Simulation summary

ordered PbZr<sub>0.5</sub>Ti<sub>0.5</sub>O<sub>3</sub> [R3m], carbon on the lead site (C<sub>Pb</sub>), at the 3a Wyckoff position with 9 O nearest neighbours, average distance 2.77 Å by r2SCAN (remark: this charge state isn't settled) -> nearest-neighbour distance d<sub>NN</sub> of C (neighbour: O), charge -4 1.48 angstrom, distance of the C atom from the lattice site, charge -4 2.27 angstrom
corundum (Al<sub>2</sub>O<sub>3</sub>), carbon on the aluminum site (C<sub>Al</sub>) by HSE06 (remark: this charge state isn't settled) -> nearest-neighbour distance d<sub>NN</sub> of C (neighbour: O), charge -4 1.35 angstrom, distance of the C atom from the lattice site, charge -4 1.69 angstrom, nearest-neighbour distance d<sub>NN</sub> of C (neighbour: O), charge -5 1.48 angstrom, distance of the C atom from the lattice site, charge -5 1.75 angstrom
polar orthorhombic HfO<sub>2</sub> [Pca2<sub>1</sub>], carbon on the hafnium site (C<sub>Hf</sub>) by HSE06 -> nearest-neighbour distance d<sub>NN</sub> of C (neighbour: O), charge +4 1.24 angstrom, distance of the C atom from the lattice site, charge +4 1.14 angstrom, nearest-neighbour distance d<sub>NN</sub> of C (neighbour: O), charge +3 1.26 angstrom, distance of the C atom from the lattice site, charge +3 1.28 angstrom, nearest-neighbour distance d<sub>NN</sub> of C (neighbour: O), charge +2 1.27 angstrom, distance of the C atom from the lattice site, charge +2 1.28 angstrom
ordered Hf<sub>0.5</sub>Zr<sub>0.5</sub>O<sub>2</sub> [P-1], carbon on the oxygen site (C<sub>O</sub>), ordered alloy, Wyckoff 2i, site environment 1 Hf + 2 Zr + 1 O, d<sub>avg</sub> = 2.20 Å by DD-RSH-CAM -> nearest-neighbour distance d<sub>NN</sub> of C (neighbour: O), charge +1 1.40 angstrom, distance of the C atom from the lattice site, charge +1 0.94 angstrom, nearest-neighbour distance d<sub>NN</sub> of C (neighbour: O), charge 0 1.53 angstrom, distance of the C atom from the lattice site, charge 0 0.89 angstrom, nearest-neighbour distance d<sub>NN</sub> of C (neighbour: Zr), charge -1 2.10 angstrom, distance of the C atom from the lattice site, charge -1 0.23 angstrom